DFT results

Li4TaBiNb2O12 [R3]
functional: revPBE
remark: doubtful
hole mass (harmonic mean over directions): 2.351 m_e

ZrTa3C4 [Pm-3m], B-on-C substitution (BC) (next to 4 Ta and 2 Zr), substitution level 1/16
functional: PBEsol
remark: doubtful
density of states within about 0.4 eV of the Fermi level: 0.297 states/eV per atom

Ca2PdCd [Amm2], (010) surface, 8.3 Å film
functional: revPBE
calculated band gap: 0.00 eV

IrO2 [P42/mnm]
functional: SCAN
density of states within about 0.4 eV of the Fermi level: 0.472 states/eV per atom

GeSi3O8 [C2], neutral Si vacancy (VSi) (site 2 of 2), 24 atoms per supercell
functional: PBE0@PBE
calculated gap between filled and empty levels: 3.188 eV
net spin moment of the cell: 4 μB
largest spin moment on one atom: 0.567 μB

ZrTa(010) surface [Cmmm], 11.9 Å thick
functional: PBE
work function: 4.00 eV

La2CuAl7 [P4mm]
functional: rVV10
density of states within about 0.4 eV of the Fermi level: 0.393 states/eV per atom

Ge2SSe [P2_1/m]
functional: rev-vdW-DF2
volume: 22.2 Å³ per atom